Relaxed structures from a DFT study of these cases:
- a 2-atom Mo cluster on bare IrO2(110)
- a single Mo adatom on bare IrO2(110)
- a 3-atom Mo cluster on bare IrO2(110)
- a 4-atom Mo cluster on bare IrO2(110)
- a 5-atom Mo cluster on bare IrO2(110)
- a 6-atom Mo cluster on bare IrO2(110)

They can include metastable forms and reference structures, such as a clean host or a free molecule. Learned potentials proposed many of the starting structures, and made any amorphous part.

A slab (Ir36Mo4O72, net moment 0.5 μB), relaxed in r2SCAN+rVV10 with the first 36 atoms held:
112
Lattice="11.395 0 0 -4.3741 10.5221 0 0 0 27.2" pbc="T T F"
O 0 0 2
O 8.767 1.754 2
O 6.139 3.507 2
O 3.51 5.261 2
O 0.882 7.015 2
O -1.746 8.768 2
O 2.398 0.748 3.21
Ir 4.383 0.877 3.21
Ir 10.081 0.877 3.21
O 6.369 1.006 3.21
O -0.23 2.501 3.21
Ir 1.755 2.63 3.21
Ir 7.453 2.63 3.21
O 3.741 2.76 3.21
O 8.536 4.255 3.21
Ir -0.873 4.384 3.21
Ir 4.824 4.384 3.21
O 1.112 4.514 3.21
O 5.908 6.008 3.21
Ir 2.196 6.138 3.21
Ir 7.894 6.138 3.21
O -1.516 6.267 3.21
O 3.28 7.762 3.21
Ir -0.432 7.892 3.21
Ir 5.266 7.892 3.21
O 7.251 8.021 3.21
O 0.652 9.516 3.21
Ir -3.06 9.645 3.21
Ir 2.638 9.645 3.21
O 4.623 9.775 3.21
O 0 0 4.419
O 8.767 1.754 4.419
O 6.139 3.507 4.419
O 3.51 5.261 4.419
O 0.882 7.015 4.419
O -1.746 8.768 4.419
O 4.487 1.002 5.114
O 1.83 2.764 5.11
O -0.825 4.524 5.117
O 7.989 6.31 5.134
O 5.388 8.053 5.137
O 2.75 9.75 5.126
Ir 5.736 0.032 6.322
O 2.019 0.177 6.318
Ir 3.102 1.798 6.311
O -0.608 1.926 6.308
Ir 0.459 3.558 6.307
O 8.154 3.679 6.288
Ir -2.172 5.313 6.348
O 5.528 5.435 6.306
O 2.9 7.183 6.298
O 0.27 8.941 6.318
Ir 0.034 0.04 6.382
O 6.819 1.659 6.398
Ir 8.802 1.795 6.368
O 4.188 3.423 6.377
Ir 6.177 3.549 6.352
O 1.547 5.178 6.393
Ir 3.539 5.308 6.357
O -1.078 6.93 6.439
Ir 0.914 7.057 6.375
Ir 6.608 7.058 6.37
Ir -1.717 8.813 6.381
Ir 3.99 8.801 6.359
O 5.068 10.431 6.441
O 7.694 8.681 6.452
O 4.424 0.878 7.507
O 1.75 2.7 7.494
O -0.92 4.318 7.543
O 7.855 6.075 7.599
O 5.23 7.831 7.605
O 2.575 9.549 7.569
O 8.836 1.861 8.335
O 6.27 3.642 8.296
O 3.591 5.422 8.311
O 0.04 0.057 8.367
O 0.972 7.095 8.353
O -1.694 8.816 8.371
O 3.817 2.879 9.243
O 2.461 0.848 9.362
Ir 4.472 0.981 9.515
Ir 1.8 2.767 9.493
Ir -0.83 4.476 9.462
Ir 4.947 4.542 9.46
Ir 7.965 6.224 9.532
Ir 5.343 7.981 9.538
Ir 2.736 9.723 9.492
Ir 10.103 0.982 9.59
O 6.464 1.071 9.568
O -0.194 2.609 9.628
Ir 7.515 2.693 9.579
O 8.589 4.331 9.631
O 1.141 4.611 9.601
Ir 2.252 6.204 9.604
O -1.451 6.333 9.601
Ir -0.336 7.926 9.608
Ir -3.021 9.671 9.57
O 4.694 9.855 9.597
O 5.997 6.121 9.738
O 3.355 7.836 9.674
O 7.313 8.075 9.745
O 0.75 9.598 9.782
O 8.798 1.828 10.768
O 5.993 3.447 10.809
O 3.547 5.016 10.837
O 0.96 7.068 10.796
O 0.031 0.086 10.947
O -1.629 8.879 10.931
Mo 1.69 1.071 11.238
Mo 3.96 2.939 11.283
Mo -0.465 10.351 11.635
Mo 3.248 1.397 13.15

A slab (Ir36Mo4O72, net moment 0.8 μB), relaxed in r2SCAN+rVV10 with the first 36 atoms held:
112
Lattice="11.395 0 0 -4.3741 10.5221 0 0 0 27.2" pbc="T T F"
O 0 0 2
O 8.767 1.754 2
O 6.139 3.507 2
O 3.51 5.261 2
O 0.882 7.015 2
O -1.746 8.768 2
O 2.398 0.748 3.21
Ir 4.383 0.877 3.21
Ir 10.081 0.877 3.21
O 6.369 1.006 3.21
O -0.23 2.501 3.21
Ir 1.755 2.63 3.21
Ir 7.453 2.63 3.21
O 3.741 2.76 3.21
O 8.536 4.255 3.21
Ir -0.873 4.384 3.21
Ir 4.824 4.384 3.21
O 1.112 4.514 3.21
O 5.908 6.008 3.21
Ir 2.196 6.138 3.21
Ir 7.894 6.138 3.21
O -1.516 6.267 3.21
O 3.28 7.762 3.21
Ir -0.432 7.892 3.21
Ir 5.266 7.892 3.21
O 7.251 8.021 3.21
O 0.652 9.516 3.21
Ir -3.06 9.645 3.21
Ir 2.638 9.645 3.21
O 4.623 9.775 3.21
O 0 0 4.419
O 8.767 1.754 4.419
O 6.139 3.507 4.419
O 3.51 5.261 4.419
O 0.882 7.015 4.419
O -1.746 8.768 4.419
O 4.27 0.735 5.125
O 1.657 2.466 5.125
O -0.972 4.207 5.12
O 7.814 5.999 5.12
O 5.168 7.76 5.12
O 2.524 9.505 5.12
O 6.724 1.557 6.28
Ir 3.016 1.681 6.341
O 4.101 3.308 6.286
Ir 0.39 3.44 6.338
Ir 6.087 3.443 6.346
O 1.481 5.059 6.274
Ir 9.18 5.199 6.328
O -1.139 6.817 6.275
Ir 6.536 6.961 6.318
O 7.614 8.576 6.271
Ir 3.902 8.71 6.334
O 4.973 10.329 6.277
Ir 1.283 10.45 6.336
O 1.929 0.057 6.441
Ir 8.703 1.688 6.38
O -0.703 1.82 6.447
O 8.077 3.578 6.426
Ir 3.463 5.192 6.375
O 5.452 5.333 6.424
Ir 0.842 6.941 6.369
O 2.827 7.078 6.402
Ir -1.792 8.696 6.364
O 0.197 8.826 6.43
Ir 6.957 10.457 6.369
O -0.818 4.425 7.537
O 7.924 6.194 7.518
O 5.291 7.913 7.519
O 2.632 9.679 7.539
O 4.385 0.874 7.562
O 1.759 2.645 7.568
O 5.931 3.224 8.309
O 3.306 4.989 8.338
O 0.743 6.822 8.337
O -1.884 8.577 8.324
O 6.866 10.333 8.334
O 8.598 1.515 8.361
O 3.185 7.634 9.116
O 8.443 4.119 9.258
O 2.271 0.597 9.429
Ir 4.258 0.706 9.472
O -0.328 2.344 9.512
Ir 1.64 2.485 9.489
Ir 7.214 2.47 9.548
O 5.795 5.852 9.475
Ir 2.08 5.983 9.537
Ir 7.819 6.031 9.538
O 0.546 9.364 9.483
Ir 10.002 0.717 9.581
Ir 4.756 4.138 9.595
Ir -0.954 4.25 9.606
Ir -0.559 7.787 9.56
Ir 5.131 7.764 9.629
Ir -3.17 9.509 9.568
O -1.608 6.153 9.715
Ir 2.532 9.458 9.668
O 4.513 9.639 9.716
O 3.628 2.553 9.777
O 7.142 7.894 9.766
O 6.186 0.843 9.894
O 1.001 4.346 9.861
O -1.794 8.73 10.737
O 6.97 10.441 10.746
O 8.676 1.713 10.92
O 3.431 5.159 10.886
O 0.898 7.032 10.861
Mo 8.671 3.593 11.202
Mo 6.504 4.934 11.256
Mo 4.028 6.87 11.586
Mo 2.181 8.204 11.707
O 7.765 4.344 12.65

A slab (Ir36Mo4O72, net moment 1.9 μB), relaxed in r2SCAN+rVV10 with the first 36 atoms held:
112
Lattice="11.395 0 0 -4.3741 10.5221 0 0 0 27.2" pbc="T T F"
O 0 0 2
O 8.767 1.754 2
O 6.139 3.507 2
O 3.51 5.261 2
O 0.882 7.015 2
O -1.746 8.768 2
O 2.398 0.748 3.21
Ir 4.383 0.877 3.21
Ir 10.081 0.877 3.21
O 6.369 1.006 3.21
O -0.23 2.501 3.21
Ir 1.755 2.63 3.21
Ir 7.453 2.63 3.21
O 3.741 2.76 3.21
O 8.536 4.255 3.21
Ir -0.873 4.384 3.21
Ir 4.824 4.384 3.21
O 1.112 4.514 3.21
O 5.908 6.008 3.21
Ir 2.196 6.138 3.21
Ir 7.894 6.138 3.21
O -1.516 6.267 3.21
O 3.28 7.762 3.21
Ir -0.432 7.892 3.21
Ir 5.266 7.892 3.21
O 7.251 8.021 3.21
O 0.652 9.516 3.21
Ir -3.06 9.645 3.21
Ir 2.638 9.645 3.21
O 4.623 9.775 3.21
O 0 0 4.419
O 8.767 1.754 4.419
O 6.139 3.507 4.419
O 3.51 5.261 4.419
O 0.882 7.015 4.419
O -1.746 8.768 4.419
O 4.521 1.017 5.128
O 1.884 2.797 5.112
O -0.771 4.557 5.109
O 7.96 6.295 5.117
O 5.385 8.102 5.132
O 2.779 9.841 5.14
O 2.023 0.182 6.277
Ir 3.116 1.795 6.321
O -0.6 1.942 6.291
Ir 0.482 3.567 6.309
O 8.167 3.69 6.286
Ir -2.158 5.321 6.307
O 5.533 5.442 6.291
Ir 6.601 7.075 6.343
O 2.914 7.197 6.293
O 0.284 8.946 6.289
Ir 5.739 0.046 6.368
Ir 0.037 0.052 6.365
Ir 8.809 1.807 6.38
O 4.2 3.42 6.424
Ir 6.187 3.558 6.37
O 1.57 5.186 6.381
Ir 3.556 5.313 6.366
O -1.068 6.94 6.407
Ir 0.93 7.069 6.362
O 7.699 8.692 6.428
Ir -1.704 8.822 6.357
Ir 3.986 8.825 6.37
O 6.822 1.673 6.458
O 5.072 10.449 6.456
O 1.761 2.594 7.502
O -0.898 4.413 7.502
O 7.837 6.054 7.536
O 4.285 0.75 7.578
O 5.231 7.827 7.595
O 2.597 9.581 7.614
O 0.075 0.062 8.32
O 6.279 3.634 8.336
O 3.661 5.419 8.328
O 1.014 7.199 8.319
O -1.64 8.893 8.304
O 8.852 1.863 8.355
O 1.243 4.669 9.115
Ir 7.996 6.279 9.443
Ir 4.565 1.011 9.504
Ir 10.188 0.964 9.527
O -0.109 2.66 9.47
Ir 1.916 2.828 9.476
O 3.914 2.881 9.482
Ir -0.729 4.569 9.484
Ir 2.312 6.276 9.509
O -1.425 6.436 9.513
Ir 5.362 8.016 9.528
Ir -2.941 9.72 9.54
Ir 2.774 9.773 9.546
O 6.522 1.144 9.648
Ir 7.583 2.814 9.607
O 8.658 4.436 9.648
Ir 4.968 4.489 9.566
O 6.017 6.129 9.635
Ir -0.334 8.051 9.551
O 7.343 8.128 9.565
O 2.519 0.883 9.733
O 3.396 7.889 9.746
O 0.785 9.653 9.678
O 4.736 9.882 9.724
O -1.646 8.882 10.746
O 0.212 0.235 10.849
O 6.239 3.628 10.768
O 3.458 5.166 10.843
O 0.862 6.947 10.814
O 9.099 2.097 10.915
Mo -0.535 2.884 11.43
Mo 1.585 1.493 11.58
Mo 2.105 4.042 11.822
Mo 0.272 5.277 11.817

A slab (Ir36Mo4O72, net moment 0.3 μB), relaxed in r2SCAN+rVV10 with the first 36 atoms held:
112
Lattice="11.395 0 0 -4.3741 10.5221 0 0 0 27.2" pbc="T T F"
O 0 0 2
O 8.767 1.754 2
O 6.139 3.507 2
O 3.51 5.261 2
O 0.882 7.015 2
O -1.746 8.768 2
O 2.398 0.748 3.21
Ir 4.383 0.877 3.21
Ir 10.081 0.877 3.21
O 6.369 1.006 3.21
O -0.23 2.501 3.21
Ir 1.755 2.63 3.21
Ir 7.453 2.63 3.21
O 3.741 2.76 3.21
O 8.536 4.255 3.21
Ir -0.873 4.384 3.21
Ir 4.824 4.384 3.21
O 1.112 4.514 3.21
O 5.908 6.008 3.21
Ir 2.196 6.138 3.21
Ir 7.894 6.138 3.21
O -1.516 6.267 3.21
O 3.28 7.762 3.21
Ir -0.432 7.892 3.21
Ir 5.266 7.892 3.21
O 7.251 8.021 3.21
O 0.652 9.516 3.21
Ir -3.06 9.645 3.21
Ir 2.638 9.645 3.21
O 4.623 9.775 3.21
O 0 0 4.419
O 8.767 1.754 4.419
O 6.139 3.507 4.419
O 3.51 5.261 4.419
O 0.882 7.015 4.419
O -1.746 8.768 4.419
O 4.499 1.021 5.113
O 1.842 2.781 5.109
O -0.821 4.531 5.117
O 7.999 6.326 5.133
O 5.399 8.067 5.136
O 2.755 9.755 5.125
Ir 5.735 0.031 6.32
O 2.019 0.176 6.318
Ir 3.1 1.795 6.31
O -0.607 1.924 6.308
Ir 0.457 3.557 6.305
O 8.153 3.678 6.287
Ir -2.173 5.311 6.346
O 5.527 5.432 6.306
O 2.898 7.182 6.297
O 0.269 8.941 6.317
Ir 0.033 0.037 6.381
O 6.818 1.655 6.398
Ir 8.801 1.793 6.367
O 4.185 3.419 6.376
Ir 6.175 3.546 6.351
O 1.544 5.176 6.392
Ir 3.537 5.306 6.357
O -1.079 6.927 6.439
Ir 0.912 7.056 6.374
Ir 6.606 7.055 6.369
Ir -1.719 8.811 6.381
Ir 3.989 8.799 6.357
O 5.066 10.428 6.441
O 7.692 8.678 6.453
O 4.423 0.874 7.507
O 1.746 2.697 7.494
O -0.935 4.295 7.543
O 7.847 6.061 7.598
O 5.219 7.816 7.604
O 2.559 9.525 7.568
O 8.834 1.857 8.333
O 6.267 3.636 8.295
O 3.587 5.417 8.31
O 0.039 0.054 8.365
O 0.968 7.089 8.351
O -1.696 8.813 8.371
O 3.814 2.875 9.24
O 2.458 0.844 9.364
Ir 4.47 0.977 9.514
Ir 1.798 2.764 9.492
Ir -0.833 4.473 9.459
Ir 4.943 4.537 9.457
Ir 7.962 6.22 9.529
Ir 5.341 7.977 9.535
Ir 2.734 9.72 9.487
Ir 10.102 0.978 9.586
O 6.463 1.068 9.56
O -0.197 2.606 9.627
Ir 7.512 2.689 9.576
O 8.587 4.326 9.63
O 1.138 4.608 9.594
Ir 2.248 6.2 9.601
O -1.455 6.329 9.595
Ir -0.339 7.923 9.606
Ir -3.024 9.668 9.569
O 4.694 9.851 9.586
O 5.994 6.117 9.73
O 3.351 7.833 9.675
O 7.311 8.071 9.742
O 0.748 9.594 9.781
O 8.795 1.822 10.763
O 5.989 3.443 10.807
O 3.544 5.014 10.833
O 0.955 7.063 10.793
O 0.027 0.081 10.946
O -1.631 8.874 10.932
Mo 1.686 1.067 11.239
Mo 3.957 2.935 11.282
Mo -0.468 10.351 11.634
Mo 3.246 1.395 13.153

A slab (Ir36Mo4O72, net moment 1.3 μB), relaxed in r2SCAN+rVV10 with the first 36 atoms held:
112
Lattice="11.395 0 0 -4.3741 10.5221 0 0 0 27.2" pbc="T T F"
O 0 0 2
O 8.767 1.754 2
O 6.139 3.507 2
O 3.51 5.261 2
O 0.882 7.015 2
O -1.746 8.768 2
O 2.398 0.748 3.21
Ir 4.383 0.877 3.21
Ir 10.081 0.877 3.21
O 6.369 1.006 3.21
O -0.23 2.501 3.21
Ir 1.755 2.63 3.21
Ir 7.453 2.63 3.21
O 3.741 2.76 3.21
O 8.536 4.255 3.21
Ir -0.873 4.384 3.21
Ir 4.824 4.384 3.21
O 1.112 4.514 3.21
O 5.908 6.008 3.21
Ir 2.196 6.138 3.21
Ir 7.894 6.138 3.21
O -1.516 6.267 3.21
O 3.28 7.762 3.21
Ir -0.432 7.892 3.21
Ir 5.266 7.892 3.21
O 7.251 8.021 3.21
O 0.652 9.516 3.21
Ir -3.06 9.645 3.21
Ir 2.638 9.645 3.21
O 4.623 9.775 3.21
O 0 0 4.419
O 8.767 1.754 4.419
O 6.139 3.507 4.419
O 3.51 5.261 4.419
O 0.882 7.015 4.419
O -1.746 8.768 4.419
O 4.265 0.725 5.124
O 1.649 2.456 5.124
O -0.979 4.196 5.119
O 7.814 5.999 5.12
O 5.159 7.748 5.12
O 2.511 9.485 5.12
O 6.722 1.554 6.275
Ir 3.015 1.679 6.34
O 4.099 3.306 6.283
Ir 0.389 3.438 6.337
Ir 6.086 3.441 6.345
O 1.48 5.056 6.273
Ir 9.18 5.198 6.327
O -1.139 6.815 6.273
Ir 6.536 6.96 6.318
O 7.613 8.575 6.267
Ir 3.901 8.709 6.334
O 4.971 10.326 6.272
Ir 1.281 10.448 6.335
O 1.928 0.056 6.44
Ir 8.702 1.686 6.378
O -0.704 1.819 6.446
O 8.076 3.577 6.424
Ir 3.462 5.191 6.375
O 5.452 5.332 6.423
Ir 0.842 6.939 6.368
O 2.827 7.076 6.401
Ir -1.793 8.694 6.363
O 0.196 8.825 6.43
Ir 6.956 10.455 6.367
O -0.817 4.424 7.537
O 7.926 6.194 7.519
O 5.293 7.913 7.519
O 2.631 9.681 7.54
O 4.389 0.883 7.561
O 1.765 2.651 7.567
O 5.93 3.222 8.306
O 3.309 4.99 8.339
O 0.743 6.82 8.337
O -1.887 8.573 8.322
O 6.864 10.331 8.331
O 8.597 1.514 8.359
O 3.186 7.633 9.107
O 8.441 4.117 9.254
O 2.269 0.593 9.421
Ir 4.257 0.702 9.469
O -0.329 2.342 9.509
Ir 1.639 2.483 9.486
Ir 7.212 2.469 9.547
O 5.794 5.85 9.475
Ir 2.081 5.983 9.537
Ir 7.818 6.029 9.538
O 0.544 9.362 9.479
Ir 10.001 0.717 9.578
Ir 4.756 4.135 9.593
Ir -0.955 4.248 9.606
Ir -0.56 7.785 9.558
Ir 5.129 7.763 9.63
Ir -3.171 9.508 9.565
O -1.609 6.152 9.718
Ir 2.531 9.453 9.668
O 4.512 9.638 9.709
O 3.627 2.55 9.776
O 7.142 7.893 9.764
O 6.183 0.841 9.895
O 1.001 4.343 9.866
O -1.791 8.732 10.736
O 6.97 10.444 10.743
O 8.676 1.712 10.917
O 3.433 5.156 10.888
O 0.9 7.039 10.858
Mo 8.671 3.592 11.199
Mo 6.501 4.933 11.253
Mo 4.021 6.873 11.577
Mo 2.174 8.214 11.703
O 7.764 4.345 12.646

A slab (Ir36Mo4O72), relaxed in RPBE with the first 36 atoms held:
112
Lattice="11.395 0 0 -4.3741 10.5221 0 0 0 27.2" pbc="T T F"
O 0 0 2
O 8.767 1.754 2
O 6.139 3.507 2
O 3.51 5.261 2
O 0.882 7.015 2
O -1.746 8.768 2
O 2.398 0.748 3.21
Ir 4.383 0.877 3.21
Ir 10.081 0.877 3.21
O 6.369 1.006 3.21
O -0.23 2.501 3.21
Ir 1.755 2.63 3.21
Ir 7.453 2.63 3.21
O 3.741 2.76 3.21
O 8.536 4.255 3.21
Ir -0.873 4.384 3.21
Ir 4.824 4.384 3.21
O 1.112 4.514 3.21
O 5.908 6.008 3.21
Ir 2.196 6.138 3.21
Ir 7.894 6.138 3.21
O -1.516 6.267 3.21
O 3.28 7.762 3.21
Ir -0.432 7.892 3.21
Ir 5.266 7.892 3.21
O 7.251 8.021 3.21
O 0.652 9.516 3.21
Ir -3.06 9.645 3.21
Ir 2.638 9.645 3.21
O 4.623 9.775 3.21
O 0 0 4.419
O 8.767 1.754 4.419
O 6.139 3.507 4.419
O 3.51 5.261 4.419
O 0.882 7.015 4.419
O -1.746 8.768 4.419
O 4.527 1.044 5.184
O 1.898 2.822 5.175
O -0.748 4.583 5.166
O 7.982 6.314 5.169
O 5.383 8.097 5.186
O 2.773 9.837 5.194
O 2.022 0.182 6.343
Ir 0.032 0.049 6.432
Ir 5.738 0.044 6.45
Ir 3.108 1.793 6.419
Ir 8.803 1.802 6.448
O -0.605 1.938 6.357
Ir 0.475 3.555 6.408
Ir 6.179 3.555 6.44
O 8.163 3.687 6.352
Ir -2.16 5.311 6.397
Ir 3.548 5.308 6.437
O 5.529 5.442 6.36
Ir 0.924 7.064 6.428
Ir 6.598 7.071 6.427
O 2.909 7.196 6.359
Ir -1.709 8.818 6.423
O 0.282 8.947 6.353
O 6.816 1.669 6.535
O 4.191 3.417 6.511
O 1.562 5.178 6.472
O -1.072 6.933 6.486
O 7.694 8.687 6.506
Ir 3.982 8.819 6.453
O 5.068 10.441 6.532
O -0.916 4.379 7.635
O 4.314 0.772 7.7
O 1.754 2.589 7.653
O 7.831 6.056 7.658
O 5.229 7.835 7.716
O 2.604 9.585 7.733
O 0.059 0.062 8.443
O 0.996 7.186 8.437
O -1.656 8.897 8.427
O 8.827 1.838 8.48
O 6.25 3.62 8.473
O 3.642 5.405 8.459
O 1.209 4.643 9.298
Ir 7.957 6.266 9.618
Ir 10.157 0.941 9.701
Ir 4.521 0.987 9.681
O -0.16 2.646 9.72
Ir 1.875 2.784 9.706
O 3.87 2.851 9.706
Ir -0.766 4.568 9.676
Ir 2.282 6.25 9.68
O -1.463 6.429 9.678
Ir -0.364 8.033 9.716
Ir 5.33 7.997 9.715
Ir -2.961 9.72 9.717
Ir 2.743 9.752 9.729
O 6.495 1.121 9.835
Ir 7.552 2.787 9.785
Ir 4.932 4.466 9.754
O 7.312 8.123 9.756
O 8.621 4.423 9.852
O 5.984 6.114 9.865
O 0.759 9.631 9.886
O 4.709 9.863 9.896
O 2.51 0.852 9.95
O 3.36 7.865 9.951
O -1.684 8.842 10.948
O 0.186 0.215 11.036
O 6.207 3.598 10.984
O 0.828 6.916 11.012
O 9.043 2.016 11.118
O 3.431 5.162 11.066
Mo -0.58 2.83 11.734
Mo 1.43 1.575 11.943
Mo 2.025 4.057 12.068
Mo 0.171 5.286 12.066

A slab (Ir36Mo4O72), relaxed in PBEsol with the first 36 atoms held:
112
Lattice="11.395 0 0 -4.3741 10.5221 0 0 0 27.2" pbc="T T F"
O 0 0 2
O 8.767 1.754 2
O 6.139 3.507 2
O 3.51 5.261 2
O 0.882 7.015 2
O -1.746 8.768 2
O 2.398 0.748 3.21
Ir 4.383 0.877 3.21
Ir 10.081 0.877 3.21
O 6.369 1.006 3.21
O -0.23 2.501 3.21
Ir 1.755 2.63 3.21
Ir 7.453 2.63 3.21
O 3.741 2.76 3.21
O 8.536 4.255 3.21
Ir -0.873 4.384 3.21
Ir 4.824 4.384 3.21
O 1.112 4.514 3.21
O 5.908 6.008 3.21
Ir 2.196 6.138 3.21
Ir 7.894 6.138 3.21
O -1.516 6.267 3.21
O 3.28 7.762 3.21
Ir -0.432 7.892 3.21
Ir 5.266 7.892 3.21
O 7.251 8.021 3.21
O 0.652 9.516 3.21
Ir -3.06 9.645 3.21
Ir 2.638 9.645 3.21
O 4.623 9.775 3.21
O 0 0 4.419
O 8.767 1.754 4.419
O 6.139 3.507 4.419
O 3.51 5.261 4.419
O 0.882 7.015 4.419
O -1.746 8.768 4.419
O 4.54 1.053 5.141
O 1.901 2.826 5.126
O -0.748 4.589 5.121
O 7.985 6.324 5.127
O 5.394 8.112 5.143
O 2.782 9.849 5.15
O 2.027 0.184 6.277
Ir 3.119 1.798 6.327
O -0.599 1.943 6.289
Ir 0.483 3.569 6.314
O 8.167 3.691 6.285
Ir -2.157 5.324 6.311
O 5.534 5.446 6.291
Ir 6.604 7.079 6.344
O 2.915 7.2 6.291
O 0.286 8.951 6.289
Ir 0.041 0.056 6.367
Ir 5.743 0.052 6.367
Ir 8.811 1.809 6.38
O 4.202 3.427 6.434
Ir 6.188 3.562 6.374
O 1.572 5.192 6.389
Ir 3.557 5.317 6.369
O -1.064 6.945 6.418
Ir 0.931 7.072 6.364
O 7.703 8.697 6.437
Ir -1.702 8.825 6.36
Ir 3.99 8.828 6.368
O 6.826 1.678 6.464
O 5.077 10.453 6.461
O 1.759 2.597 7.507
O -0.905 4.396 7.5
O 7.834 6.057 7.533
O 4.307 0.766 7.574
O 5.23 7.834 7.586
O 2.602 9.582 7.603
O 0.071 0.064 8.326
O 6.269 3.634 8.346
O 3.656 5.42 8.335
O 1.009 7.198 8.323
O -1.643 8.9 8.311
O 8.841 1.851 8.359
O 1.232 4.668 9.113
Ir 4.547 1.01 9.52
Ir 10.182 0.967 9.53
O -0.128 2.669 9.486
Ir 1.903 2.813 9.489
O 3.895 2.872 9.514
Ir -0.744 4.585 9.483
Ir 2.305 6.272 9.514
Ir 7.982 6.288 9.456
O -1.443 6.444 9.533
Ir 5.354 8.02 9.536
Ir -2.942 9.734 9.548
Ir 7.579 2.811 9.609
Ir 4.955 4.489 9.574
Ir -0.339 8.053 9.553
O 7.331 8.136 9.598
Ir 2.766 9.777 9.55
O 6.514 1.14 9.67
O 8.65 4.445 9.658
O 6.008 6.138 9.667
O 0.784 9.657 9.7
O 4.729 9.884 9.722
O 2.522 0.882 9.754
O 3.386 7.892 9.754
O -1.656 8.877 10.742
O 0.23 0.27 10.807
O 6.234 3.626 10.765
O 3.449 5.164 10.833
O 0.844 6.928 10.795
O 9.088 2.076 10.881
Mo -0.523 2.852 11.471
Mo 1.507 1.588 11.655
Mo 2.059 4.053 11.809
Mo 0.227 5.275 11.808

A slab (Ir36Mo4O72, net moment 0.2 μB), relaxed in RPBE with the first 36 atoms held:
112
Lattice="11.395 0 0 -4.3741 10.5221 0 0 0 27.2" pbc="T T F"
O 0 0 2
O 8.767 1.754 2
O 6.139 3.507 2
O 3.51 5.261 2
O 0.882 7.015 2
O -1.746 8.768 2
O 2.398 0.748 3.21
Ir 4.383 0.877 3.21
Ir 10.081 0.877 3.21
O 6.369 1.006 3.21
O -0.23 2.501 3.21
Ir 1.755 2.63 3.21
Ir 7.453 2.63 3.21
O 3.741 2.76 3.21
O 8.536 4.255 3.21
Ir -0.873 4.384 3.21
Ir 4.824 4.384 3.21
O 1.112 4.514 3.21
O 5.908 6.008 3.21
Ir 2.196 6.138 3.21
Ir 7.894 6.138 3.21
O -1.516 6.267 3.21
O 3.28 7.762 3.21
Ir -0.432 7.892 3.21
Ir 5.266 7.892 3.21
O 7.251 8.021 3.21
O 0.652 9.516 3.21
Ir -3.06 9.645 3.21
Ir 2.638 9.645 3.21
O 4.623 9.775 3.21
O 0 0 4.419
O 8.767 1.754 4.419
O 6.139 3.507 4.419
O 3.51 5.261 4.419
O 0.882 7.015 4.419
O -1.746 8.768 4.419
O 4.531 1.071 5.17
O 1.879 2.83 5.163
O -0.787 4.576 5.168
O 8.008 6.339 5.19
O 5.403 8.075 5.194
O 2.78 9.802 5.18
O 8.159 3.688 6.344
Ir 5.737 0.033 6.41
O 2.022 0.18 6.376
Ir 3.102 1.796 6.397
Ir 8.802 1.798 6.433
O -0.605 1.931 6.361
Ir 0.459 3.56 6.392
Ir 6.177 3.553 6.415
Ir -2.17 5.317 6.433
Ir 3.542 5.309 6.422
O 5.533 5.443 6.359
Ir 0.915 7.058 6.443
O 2.904 7.19 6.361
Ir 3.993 8.803 6.446
O 0.273 8.946 6.373
Ir 0.034 0.041 6.452
O 6.818 1.661 6.484
O 4.188 3.423 6.46
O 1.549 5.177 6.48
O -1.076 6.931 6.532
Ir 6.61 7.061 6.459
O 7.695 8.682 6.534
Ir -1.716 8.814 6.452
O 5.067 10.432 6.53
O 4.414 0.853 7.643
O 1.727 2.675 7.622
O -0.934 4.302 7.667
O 7.864 6.089 7.73
O 5.24 7.84 7.736
O 2.571 9.534 7.692
O 6.275 3.655 8.409
O 3.599 5.431 8.43
O 0.038 0.043 8.496
O 8.84 1.865 8.463
O 0.969 7.095 8.49
O -1.702 8.81 8.506
O 3.812 2.87 9.337
O 2.454 0.832 9.566
Ir -0.831 4.476 9.638
Ir 4.937 4.527 9.62
Ir 4.471 0.973 9.7
O 6.463 1.063 9.743
Ir 7.518 2.689 9.75
Ir 1.802 2.754 9.665
Ir 7.959 6.217 9.725
Ir 5.342 7.968 9.732
Ir 2.736 9.714 9.664
Ir 10.102 0.976 9.768
O -0.198 2.61 9.838
O 8.589 4.33 9.848
O 1.139 4.606 9.787
Ir 2.247 6.202 9.781
O -1.453 6.333 9.807
Ir -0.337 7.928 9.799
Ir -3.024 9.665 9.753
O 4.693 9.847 9.798
O 3.356 7.832 9.896
O 5.992 6.107 9.976
O 7.309 8.066 9.962
O 0.756 9.587 9.983
O 8.791 1.824 10.976
O 5.955 3.404 11.031
O 0.959 7.054 11.014
O 3.539 4.96 11.082
O 0.019 0.086 11.171
O -1.613 8.902 11.166
Mo 1.687 1.087 11.482
Mo 3.963 2.935 11.455
Mo -0.463 10.419 11.898
Mo 3.24 1.531 13.41
